First-principles data

formula & symmetry & theory & remark & average electron effective mass [mₑ] \\
\hline
Ba$_{3}$SrSn$_{2}$Te$_{6}$ & No. 8 & PBEsol & - & 0.24 \\
Bi$_{2}$AsP$_{5}$S$_{12}$ & No. 6 & rVV10 & - & 0.41 \\
ordered GaAs$_{0.8}$Sb$_{0.2}$ & No. 82 & PBEsol & doubtful: the gap is so narrow that the bands may be inverted & 0.02 \\
Ag$_{2}$HgGeSe$_{2}$Te$_{2}$ & No. 42 & HSE06 & doubtful: the gap is so narrow that the bands may be inverted & 0.05 \\
Cd$_{2}$SnZn$_{2}$Te$_{5}$ & No. 44 & LDA & - & 0.22 \\
SnSi$_{5}$C$_{6}$ & No. 156 & GFN1-xTB (tight binding) & - & 0.83 \\
Ca$_{2}$SCl$_{2}$ & No. 164 & vdW-DF3-opt2 & - & 0.66 \\
V$_{4}$Co$_{4}$Si$_{3}$Ge & No. 215 & HSE06 & - & 0.40 \\
Sn$_{2}$Hg$_{2}$ZnS$_{5}$ & No. 160 & HISS+SOC & - & 0.79 \\
K2CsSbO4 & I-4 & PBEsol & - & 0.46 \\
BaCaY$_{4}$O$_{8}$ & No. 216 & r2SCAN+D3(BJ) & - & 0.47 \\
In$_{3}$YSb$_{2}$Se$_{6}$ & No. 8 & LDA & doubtful & 0.27 \\
LuInOSe2 & P4/nmm & PBEsol+SOC & - & 0.12 \\
Cs2MoOCl5 & I4mm & r2SCAN & - & 2.22 \\
YAl$_{2}$CNO & No. 166 & r2SCAN & - & 0.38 \\
Ca$_{2}$ThS$_{4}$ & No. 65 & PBEsol & - & 0.61 \\
SrZrO$_{2}$Se & No. 99 & rSCAN & - & 0.48 \\
CsGeTeS2 & P1 & r2SCAN-L & doubtful & 0.65 \\
Ce$_{2}$N$_{2}$Te & No. 164 & WC & - & 1.77 \\
Cs$_{2}$AlF$_{5}$ & No. 123 & PBEsol & - & 0.61 \\
Li$_{6}$PO$_{5}$I & No. 216 & r2SCAN & - & 0.52 \\
Zn$_{2}$ZrO$_{4}$ & No. 74 & vdW-DF3-opt2 & - & 0.33 \\
Zr3Pt4As4 & I-42m & r2SCAN & - & 0.16 \\
LiCaP & No. 129 & PBEsol & - & 0.20 \\
MgCdZnTe$_{2}$Se & No. 5 & r2SCAN & - & 0.14 \\
Al$_{4}$SnAs$_{2}$Se & No. 121 & r2SCAN & - & 0.30 \\
SrPbCl$_{4}$ & No. 123 & rSCAN & - & 0.44 \\
Cs$_{3}$RbNa$_{4}$Se$_{2}$Te$_{2}$ & No. 107 & r2SCAN & - & 0.26 \\
Sc$_{2}$GeS$_{4}$ & No. 12 & mTASK & - & 0.62 \\
AgLaTe$_{2}$ & No. 166 & rev-vdW-DF2 & - & 0.63 \\
KLuO$_{2}$ & No. 160 & PBEsol & - & 0.39 \\
Cu$_{2}$Al$_{2}$Te$_{2}$SeS & No. 1 & HISS & - & 0.26 \\